First-principles data

With LDA, we obtain for Nb2S5 (I4/mmm) a density of states within about 0.2 eV of the Fermi level of 0.450 states/eV per atom.
Calculations on HgPtAs (P4/nmm) (at 1.5 GPa) with GGA-PBEsol (remark: doubtful) yield a density of states within about 0.2 eV of the Fermi level of 0.433 states/eV per atom.